First-principles data

a collision-limit estimate on ωB97M(2)//PBE0-D3(BJ) predicts that the gas-phase reaction GeF3Cl → GeF3 + Cl (remark: not checked against measurements) has a log10 of the upper limit to the high-pressure-limit rate constant (s⁻¹) at 200 °C of -26.2, a log10 of the upper limit to the high-pressure-limit rate constant (s⁻¹) at 300 °C of -18.6 and a log10 of the upper limit to the high-pressure-limit rate constant (s⁻¹) at 400 °C of -13.4.
a collision-limit estimate on r2SCAN-D4//PBE0-D3(BJ) gives the gas-phase reaction ZrCl(OMe)3 → Zr(OMe)3 + Cl (remark: not checked against measurements) a log10 of the upper limit to the high-pressure-limit rate constant (s⁻¹) at 200 °C of -37.5, a log10 of the upper limit to the high-pressure-limit rate constant (s⁻¹) at 300 °C of -27.8 and a log10 of the upper limit to the high-pressure-limit rate constant (s⁻¹) at 400 °C of -21.0.